Calculated properties

crystal & space group & theory & net spin moment [μB per atom] \\
\hline
MgHg3 & Pm-3m & DFT-r2SCAN & 0.00 \\
YB$_2$C$_4$ & Pm & DFT-r2SCAN & 0.00 \\